Simulation summary

1. amorphous InGaZnO4 of low density (5.24 g/cm³), O atom (bonded to 1 In and 2 Zn; 3.67 Å from the defect) at interstitial H (charge +1; as a hydroxyl; nearest metals Zn at 2.4 Å, Zn at 2.5 Å, In at 2.7 Å, Ga at 3.5 Å and In at 3.6 Å): r2SCAN (remark: not checked against measurements; a learned potential made the glass; without the cell's charged background, about 0.2 eV higher per unit of positive charge; with the core hole its sign may differ) initial-state O 1s binding-energy shift (relative to its element's mean in the defect-free film) 0.06 eV, initial-state O 1s binding-energy shift (relative to the same atom without the defect) 0.10 eV